Simulation summary

Task: estimate the ωB97M-V/SMD//B3LYP-D4 with no outer waters result for aqueous [Fe(OH)3(H2O)]⁻ (distorted tetrahedral, quintet).
Answer: intrinsic atomic orbital partial charge on iron 1.34 e, IAO charge per coordinated OH group (avg.) -0.80 e, IAO fragment charge of coordinated H2O 0.06 e, intrinsic atomic orbital (IAO) charge of the most positive hydrogen 0.428 e and Fe atomic spin density 3.72

Task: estimate the ωB97M-V/SMD//B3LYP-D4 with no outer waters result for [Fe(NO3)(H2O)5]⁺ in aqueous solution (octahedral, quintet, ligand bound by 1 O; ligand, in any protonation state: nitrate).
Answer: intrinsic atomic orbital partial charge on iron 1.44 e, NO3 ligand group charge from intrinsic atomic orbital analysis -0.84 e, average intrinsic atomic orbital (IAO) charge per coordinated water molecule 0.08 e, intrinsic atomic orbital (IAO) charge of the most positive hydrogen 0.438 e and Fe atomic spin density 3.79

Q: What does ωB97M-V/SMD//B3LYP-D4 with no outer waters give for aqueous [Fe(C6H4O2)(OH)(H2O)3] (distorted octahedral, sextet, ligand bound by 2 phenolic O; ligand, in any protonation state: catecholate)?
A: The intrinsic atomic orbital partial charge on iron is 1.83 e, the intrinsic atomic orbital charge on the catecholate ligand is -1.42 e, the average intrinsic atomic orbital (IAO) charge per coordinated water molecule is 0.09 e, the hydroxide ligand IAO charge is -0.68 e, the intrinsic atomic orbital (IAO) charge of the most positive hydrogen is 0.436 e and the Fe atomic spin density is 4.24.

Task: estimate the ωB97M-V/SMD//B3LYP-D4 with no outer waters result for the aqueous [Fe(C2H3N3)2(H2O)4]³⁺ ion (octahedral, sextet, ligand bound by 2 ring N, protonated at ring N ×2; ligand, in any protonation state: 1,2,4-triazole).
Answer: intrinsic atomic orbital partial charge on iron 1.97 e, mean intrinsic atomic orbital charge per 1,2,4-triazole ligand 0.26 e, average intrinsic atomic orbital (IAO) charge per coordinated water molecule 0.13 e, intrinsic atomic orbital (IAO) charge of the most positive hydrogen 0.458 e and Fe atomic spin density 4.39

Task: estimate the ωB97M-V/SMD//B3LYP-D4 with no outer waters result for aqueous [Fe(C6H5O2)(H2O)4]²⁺ (octahedral, sextet, ligand bound by 1 phenolic O and 1 phenolic OH, protonated at coordinated phenolic O; ligand, in any protonation state: catecholate) (remark: a ligand is largely a radical, so the oxidation state is only formal).
Answer: intrinsic atomic orbital partial charge on iron 1.50 e, intrinsic atomic orbital charge on the catecholate ligand 0.10 e, average intrinsic atomic orbital (IAO) charge per coordinated water molecule 0.10 e, intrinsic atomic orbital (IAO) charge of the most positive hydrogen 0.456 e and Fe atomic spin density 3.85

Task: estimate the ωB97M-V/SMD//B3LYP-D4 with no outer waters result for aqueous [Fe(C2O4)2(H2O)2]⁻ (octahedral, sextet, ligand bound by 4 carboxyl O; ligand, in any protonation state: oxalate).
Answer: intrinsic atomic orbital partial charge on iron 1.91 e, mean intrinsic atomic orbital charge per oxalate ligand -1.57 e, average intrinsic atomic orbital (IAO) charge per coordinated water molecule 0.11 e, intrinsic atomic orbital (IAO) charge of the most positive hydrogen 0.445 e and Fe atomic spin density 4.32

Task: estimate the ωB97M-V/SMD//B3LYP-D4 with no outer waters result for the aqueous [Fe(C6H5N3)(OH)(H2O)4]²⁺ ion (octahedral, sextet, ligand bound by 1 ring N, protonated at ring N; ligand, in any protonation state: benzotriazole).
Answer: intrinsic atomic orbital partial charge on iron 1.89 e, intrinsic atomic orbital charge on the benzotriazole ligand 0.18 e, hydroxide ligand IAO charge -0.54 e, average intrinsic atomic orbital (IAO) charge per coordinated water molecule 0.12 e, intrinsic atomic orbital (IAO) charge of the most positive hydrogen 0.447 e and Fe atomic spin density 4.29

Task: estimate the ωB97M-V/SMD//B3LYP-D4 with no outer waters result for the aqueous [Fe(C2H8N2)2(H2O)2]³⁺ ion (octahedral, doublet, ligand bound by 4 amine N; ligand, in any protonation state: ethylenediamine).
Answer: intrinsic atomic orbital partial charge on iron 1.38 e, mean intrinsic atomic orbital charge per ethylenediamine ligand 0.62 e, average intrinsic atomic orbital (IAO) charge per coordinated water molecule 0.19 e, intrinsic atomic orbital (IAO) charge of the most positive hydrogen 0.452 e and Fe atomic spin density 1.09

Task: estimate the ωB97M-V/SMD//B3LYP-D4 with no outer waters result for aqueous-phase [FeF2(OH)(H2O)]− (distorted tetrahedral, quintet).
Answer: intrinsic atomic orbital partial charge on iron 1.41 e, IAO atomic charge averaged over the F ligands -0.85 e, hydroxide ligand IAO charge -0.78 e, IAO fragment charge of coordinated H2O 0.07 e, intrinsic atomic orbital (IAO) charge of the most positive hydrogen 0.431 e and Fe atomic spin density 3.75

Q: What does ωB97M-V/SMD//B3LYP-D4 with no outer waters give for [Fe(H3SiO4)(OH)(H2O)4]⁺ in aqueous solution (octahedral, sextet, ligand bound by 1 O, protonated at O ×3; ligand, in any protonation state: silicate)?
A: The intrinsic atomic orbital partial charge on iron is 1.89 e, the H3SiO4 ligand group charge from intrinsic atomic orbital analysis is -0.60 e, the average intrinsic atomic orbital (IAO) charge per coordinated water molecule is 0.08 e, the hydroxide ligand IAO charge is -0.61 e, the intrinsic atomic orbital (IAO) charge of the most positive hydrogen is 0.440 e and the Fe atomic spin density is 4.29.

Q: What does ωB97M-V/SMD//B3LYP-D4 with no outer waters give for aqueous [FeCl5(H2O)]²⁻ (octahedral, sextet)?
A: The intrinsic atomic orbital partial charge on iron is 1.65 e, the IAO atomic charge averaged over the Cl ligands is -0.74 e, the IAO fragment charge of coordinated H2O is 0.03 e, the intrinsic atomic orbital (IAO) charge of the most positive hydrogen is 0.407 e and the Fe atomic spin density is 4.20.

Task: estimate the ωB97M-V/SMD//B3LYP-D4 with no outer waters result for the aqueous [Fe(CH4N2O)(H2O)5]³⁺ ion (octahedral, sextet, ligand bound by 1 carbonyl O; ligand, in any protonation state: urea).
Answer: intrinsic atomic orbital partial charge on iron 1.99 e, intrinsic atomic orbital charge on the urea ligand 0.26 e, average intrinsic atomic orbital (IAO) charge per coordinated water molecule 0.15 e, intrinsic atomic orbital (IAO) charge of the most positive hydrogen 0.457 e and Fe atomic spin density 4.38

Q: What does ωB97M-V/SMD//B3LYP-D4 with no outer waters give for the aqueous [Fe(C2H3N3)(H2O)5]²⁺ ion (octahedral, quintet, ligand bound by 1 ring N, protonated at ring N; ligand, in any protonation state: 1,2,4-triazole)?
A: The intrinsic atomic orbital partial charge on iron is 1.43 e, the intrinsic atomic orbital charge on the 1,2,4-triazole ligand is 0.13 e, the average intrinsic atomic orbital (IAO) charge per coordinated water molecule is 0.09 e, the intrinsic atomic orbital (IAO) charge of the most positive hydrogen is 0.434 e and the Fe atomic spin density is 3.79.

Q: What does ωB97M-V/SMD//B3LYP-D4 with no outer waters give for [Fe(C2O4)(H2O)4] dissolved in water (octahedral, quintet, ligand bound by 2 carboxyl O; ligand, in any protonation state: oxalate)?
A: The intrinsic atomic orbital partial charge on iron is 1.42 e, the intrinsic atomic orbital charge on the oxalate ligand is -1.76 e, the average intrinsic atomic orbital (IAO) charge per coordinated water molecule is 0.08 e, the intrinsic atomic orbital (IAO) charge of the most positive hydrogen is 0.434 e and the Fe atomic spin density is 3.78.

Task: estimate the ωB97M-V/SMD//B3LYP-D4 with no outer waters result for [FeCl2(OH)(H2O)2] dissolved in water (distorted trigonal bipyramidal, sextet).
Answer: intrinsic atomic orbital partial charge on iron 1.74 e, IAO atomic charge averaged over the Cl ligands -0.67 e, hydroxide ligand IAO charge -0.60 e, average intrinsic atomic orbital (IAO) charge per coordinated water molecule 0.10 e, intrinsic atomic orbital (IAO) charge of the most positive hydrogen 0.445 e and Fe atomic spin density 4.19

Q: What does ωB97M-V/SMD//B3LYP-D4 with no outer waters give for aqueous [Fe(OH)4]⁻ (tetrahedral, sextet)?
A: The intrinsic atomic orbital partial charge on iron is 1.82 e, the IAO charge per coordinated OH group (avg.) is -0.70 e, the intrinsic atomic orbital (IAO) charge of the most positive hydrogen is 0.387 e and the Fe atomic spin density is 4.21.